Computed values

At the PBEsol level, the band of the C-H stretch of CH bonded to two C and Mo (one mode per cell) at the reacting site before the step C5H5* + H* → CpH (earlier: CpH dissociates at a bond to H) on Mo(110) with no preadsorbed species (1.1 nm² cell) shows a mean bond distance of the stretching bonds of 1.091 Å.
At the rev-vdW-DF2 level, the band of the antisymmetric C-H stretch of CH3 bonded to N (the higher in wavenumber of 2 such; 6 modes per cell) at the reacting site after the step Ge-O-H* + Hf(NMe2)4 → Ge-O-Hf(NMe2)3* + HNMe2 (earlier: GeCl4 binds at O-H and loses Cl as HCl, then H2O replaces the grafted group's Cl with OH, releasing HCl (three times)) on hydroxylated α-cristobalite SiO₂(101) (single silanols, 4.9 OH/nm²) (1.6 nm² cell) (remark: the product may have lower forms) shows a mean bond distance of the stretching bonds of 1.103 Å.
At the PBEsol level, the band of the Hf-Cl stretch of Cl bonded to Hf (3 modes per cell) at the reacting site before the step O-H* + O-HfCl3* → (O)2HfCl2* + HCl (earlier: HfCl4 binds at O-H and loses Cl as HCl) on fully passivated Si(100)-2×1 with one OH on each dimer atom along one side of the row and one H on each along the other (1.2 nm² cell) shows a mean bond distance of the stretching bonds of 2.345 Å.
According to r2SCAN+rVV10, the band of the Hf-O stretch of OH bonded to Al and Hf (one mode per cell) at the reacting site after the step O-H* + AlMe3 → O-AlMe2* + CH4 on hydroxylated m-HfO₂(1̄11) (2.3 terminal OH and 2.3 μ-OH per nm²) (1.3 nm² cell) (remark: the product may have lower forms) has a mean bond distance of the stretching bonds of 2.170 Å and an interatomic force constant along the bond axis, from the Cartesian Hessian of 5.7 eV/Å².
At the r2SCAN+rVV10 level, the band of the Si-C stretch of CH2 bonded to C and Si (2 modes per cell) at the reacting site after the step N-H* + Si(nPr)Cl3 → N-Si(nPr)Cl2* + HCl on NH₂/NH-terminated β-Si₃N₄(0001) (6.0 NH₂ nm⁻², 6.0 NH nm⁻²) (1.5 nm² cell) (remark: the product may have lower forms) shows a mean bond distance of the stretching bonds of 1.853 Å, an interatomic force constant along the bond axis, from the Cartesian Hessian of 15.2 eV/Å² and a participation of the named motion in the band of 29 %.
According to r2SCAN+rVV10, the band of the antisymmetric Si-C stretch of CH3 bonded to Si (mixed with the Al-O stretch of OH bonded to two Al; rock of CH3 bonded to Si; 2 modes per cell) at the reacting site after the step O-H* + SiMe3(NMe2) → O-SiMe3* + HNMe2 on hydroxylated α-Al2O3(0001), with 15.3 bridging OH per nm² (1.4 nm² cell) (remark: the product may have lower forms) has a mean bond distance of the stretching bonds of 1.879 Å, an interatomic force constant along the bond axis, from the Cartesian Hessian of 14.0 eV/Å² and a participation of the named motion in the band of 50 %.
At the r2SCAN+rVV10 level, the band of the antisymmetric C-H stretch of CH3 bonded to C (4 modes per cell) at the reacting site before the step O-AlMe(OiPr)* + H2O → O-Al(OH)(OiPr)* + CH4 (earlier: AlMe2(OiPr) monomer binds at O-H and loses Me as CH4) on amorphous InGaZnO₄ surface with 6.9 OH groups per nm² (1.2 nm² cell) (remark: one small patch, and a learned potential made the glass) shows a mean bond distance of the stretching bonds of 1.094 Å and an interatomic force constant along the bond axis, from the Cartesian Hessian of 29.7 eV/Å².
According to rev-vdW-DF2, the band of the antisymmetric Pt-C stretch of CH bonded to two C and Pt (mixed with the skeletal bend at CH bonded to two C and Pt; one mode per cell) at the reacting site after the step Pt(MeCp)Me3 → C9H15Pt* + H* (Pt(MeCp)Me3 dissociates at a C-H bond of the ring's methyl) on Ir(111) covered by a quarter monolayer of fcc-hollow O in a (2×2) structure (1.0 nm² cell) (remark: the product may have lower forms) has a mean bond distance of the stretching bonds of 2.351 Å.